First-principles data

Au<sub>2</sub>Rb<sub>3</sub>Cs<sub>3</sub>Br<sub>4</sub> (C2/m, monoclinic) by MS2 (remark: doubtful: it includes the strain energy of another functional's geometry) -> E<sub>mix</sub> (ref. Rb<sub>3</sub>AuBr<sub>2</sub> and Cs<sub>3</sub>AuBr<sub>2</sub>, both Immm) 4.249 meV/atom
Mg6Hf2ZrIn3 (C2/m), at 8 GPa by MACE-MPA-0 (machine-learned potential) -> cell volume per atom 19.6 Å^3/atom